First-principles data

compound; space group; system; theory; adsorption energy for NH3 bound to a cationic metal or metalloid centre [eV]
YCoW2O8 (yttrium cobalt tungsten oxide); P-1; (010) surface, on: cation; r2SCAN+U; -1.20
Mn3Ga2O8 (manganese gallium oxide); C2/m; (100) surface; r2SCAN+U; -1.56